Calculated properties

Q: What does r2SCAN molecular dynamics give for the recoil ejection of N from the surface of surface obtained by adding 4.6 N atoms per nm² to bare Cu(111) (T = 0 K, cell area A = 0.66 nm², outward recoil ⊥ surface, N bound to 4 substrate Cu atoms, height −0.03 Å relative to the topmost atom) (remark: not checked against measurements)?
A: The outward kinetic energy left to the N once it has escaped (estimated after a recoil of 5.551 eV) is 0.39 eV and the outward kinetic energy left to the N once it has escaped (estimated after a recoil of 7.049 eV) is 2.05 eV.